Formula  Case  Method  Remark  Result
gaseous SiF2(NH3)  name: amminedifluorosilicon  G0W0@ωB97X-D3(BJ)//ωB97X-D3(BJ)  not checked against measurements  vertical ionization energy from occupied level 10 (counted from the HOMO, degenerate levels as one) 29.9 eV; vertical ionization energy from occupied level 11 (counted from the HOMO, degenerate levels as one) 36.1 eV
gaseous SeEtF  name: ethylfluoroselenium  G0W0@ωB97X-D3(BJ)//ωB97X-D3(BJ)  not checked against measurements  vertical ionization energy from occupied level 10 (counted from the HOMO, degenerate levels as one) 20.3 eV; vertical ionization energy from occupied level 11 (counted from the HOMO, degenerate levels as one) 22.6 eV; vertical ionization energy from occupied level 12 (counted from the HOMO, degenerate levels as one) 25.4 eV; vertical ionization energy from occupied level 13 (counted from the HOMO, degenerate levels as one) 36.1 eV